r2SCAN+SOC run on Ac2HfN2S2 (I4/mmm) finished: mean electron effective mass = 0.40 electron masses
HSE06 run on trigonal Mg₂HgZnS₄ (P3m1) finished: mean electron effective mass = 0.22 electron masses
PBEsol run on Cs2PtSb2 (Cmcm) finished: mean electron effective mass = 0.27 electron masses
HSE12s run on Mo₂S₂SeTe, 2D sheet finished: mean electron effective mass = 0.49 electron masses
r2SCAN run on MgScNO (Pbcm), at 1.5 GPa finished: mean electron effective mass = 0.67 electron masses
HSE06 run on monoclinic PbHfSiO₅ (C2/c) (remark: doubtful) finished: mean electron effective mass = 1.33 electron masses
mBJ run on rhombohedral Sc₂PbZrO₆ (R3) (remark: doubtful) finished: mean electron effective mass = 2.43 electron masses
LDA+SOC run on tetragonal CBr₄ (I4̄2m) finished: mean electron effective mass = 1.52 electron masses
r2SCAN run on orthorhombic Al₅Ga₃N₈ (C222), +0.75% uniaxial strain along [100] finished: mean electron effective mass = 0.35 electron masses
r2SCAN run on rhombohedral GeZr₃SnO₁₀ (R3m), on the lattice of HfZr3SnO10 finished: mean electron effective mass = 0.78 electron masses
PBEsol run on monoclinic BaAl₄O₇ (C2/c), +3.6% uniaxial strain along [001] finished: mean electron effective mass = 0.42 electron masses
PBEsol run on rhombohedral Rb₂CaSe₂O₈ (R3̄m), on the lattice of Rb2PbSe2O8 finished: mean electron effective mass = 0.50 electron masses
r2SCAN+D3(BJ) run on C22H18N4O6S2 (P21/c), +1.5% uniaxial strain along [100] (remark: doubtful) finished: mean electron effective mass = 5.39 electron masses
HSE06+D3(BJ) run on triclinic C₄H₁₂F₄O₂Se₂Sn₂ (P1̄), at 0.5 GPa (remark: doubtful) finished: mean electron effective mass = 1.54 electron masses
r2SCAN run on rhombohedral KNa₂YCl₆ (R3) (remark: doubtful) finished: mean electron effective mass = 5.70 electron masses
r2SCAN+D3(BJ) run on C6H4N2O (P21/c) (remark: doubtful) finished: mean electron effective mass = 4.70 electron masses
r2SCAN+D3(BJ) run on hexagonal OsO₂F₄ (P6₁), +1.5% biaxial strain in the (0001) plane, other dimensions held finished: mean electron effective mass = 4.19 electron masses
HISS run on triclinic C₅H₁₀N₁₀S₂ (P1̄) finished: mean electron effective mass = 2.56 electron masses
PBEsol run on monoclinic Y₂InGaAl₃P₇ (Cm) (remark: doubtful) finished: mean electron effective mass = 0.71 electron masses
r2SCAN+D3(BJ) run on monoclinic C₆Cl₂N₄S₂ (P2₁/c), at 6 GPa finished: mean electron effective mass = 1.21 electron masses
r2SCAN run on CdP2 (Pna21), at 3 GPa finished: mean electron effective mass = 0.49 electron masses
HSE06 run on monoclinic K₃BP₂ (C2/c) finished: mean electron effective mass = 0.69 electron masses
LDA run on Cd2BiSbO6 (R-3) finished: mean electron effective mass = 0.80 electron masses
LAK run on paratellurite (TeO₂), +3% biaxial strain in the (001) plane finished: mean electron effective mass = 0.91 electron masses
rVV10 run on orthorhombic PbH₃BrClF (Pnma), at 4 GPa finished: mean electron effective mass = 0.76 electron masses
r2SCAN run on monoclinic Ag₅Se₂Cl (C2/m) finished: mean electron effective mass = 0.24 electron masses
LDA run on B1 KF finished: mean electron effective mass = 0.52 electron masses
BLYP run on trigonal Ba₃As₂S₈ (P3̄m1), +1.5% biaxial strain in the (0001) plane finished: mean electron effective mass = 0.42 electron masses
PBEsol run on tetragonal K₂NaLaF₆ (I4/m), +1.5% biaxial strain in the (001) plane finished: mean electron effective mass = 0.57 electron masses
HSE06 run on hexagonal Cs₄K₂SbP (P6̄m2), -1% uniaxial strain along [0001] finished: mean electron effective mass = 0.20 electron masses
PBEsol run on rhombohedral Sr₄CaTe₅ (R3̄m), on the lattice of Ba4CaTe5 finished: mean electron effective mass = 0.38 electron masses
LDA run on triclinic C₅H₁₂Cl₂N₄OZn (P1̄), at 1.5 GPa finished: mean electron effective mass = 2.67 electron masses